Calculated properties

Compound; Symmetry; Case; Functional; Remark; Result; observed
tetragonal ordered MnIn0.5Al0.5; P4/mmm, no. 123; in the Mn2InGa lattice; WC; -; "density of states within about 0.2 eV of the Fermi level 0.420 states/eV per atom; mean Fermi velocity 4.316 10⁵ m/s; spin polarisation near the Fermi level -20.29 %; largest spin moment on one atom 2.410 μB"; -
monoclinic Ba6S5Te; C2/m, no. 12; [001], [010] shear strain component = +4.5%; r2SCAN; -; "energy relative to the unstrained cell 5.291 meV/atom; shear stress 1.079 GPa"; -
SrSF6; C2/m; -; SG4; doubtful: it includes the strain energy of another functional's geometry; energy of formation -2.29 eV/atom; -
Hg3Sb2AsP3; Cm; -; vdW-DF3-opt2; doubtful: it includes the strain energy of another functional's geometry; energy of formation 0.11 eV/atom; -
monoclinic Sr2Hf2ZrO8; C2/m, no. 12; -; PBEsol; -; mean electron mass 1.14 m_e; -
tetragonal CrAu4; I4/m, no. 87; -; PBEsol+DMFT; not the ground state; "largest lasting moment of a d shell in the paramagnet 4.414 μB; largest instantaneous moment of a d shell 4.487 μB"; -
tetragonal ordered In0.25Al0.75P0.5As0.5; P-4m2, no. 115; uniaxial strain ε = -1% along [110]; DD-RSH-CAM; -; calculated band gap 1.96 eV; -
tetragonal Sr2ScTaO6; I4/m, no. 87; -; LDA; doubtful: it includes the strain energy of another functional's geometry; energy of formation -3.58 eV/atom; -
NiAs-type barium oxide; -; uniaxial strain ε = +2.4% along [1-100]; HSE06; -; calculated band gap 3.79 eV; unstrained BaO (cubic, Fm-3m): band gap 3.8 eV (300 K)
orthorhombic ordered Hg0.25Mg0.75Te; Amm2, no. 38; uniaxial strain ε = -2% along [001]; CAM-B3LYP; -; calculated smallest direct gap 4.183 eV; -
rhombohedral W2GaC; R3m, no. 160; -; HSE06; -; lowest optical phonon at the zone centre (negative if imaginary) 109.8 cm⁻¹; -
rhombohedral ordered In0.6Al0.4P0.2Sb0.8; R3m, no. 160; +2% biaxial strain parallel to (0001); r2SCAN; -; lowest optical phonon at the zone centre (negative if imaginary) 29.31 cm⁻¹; -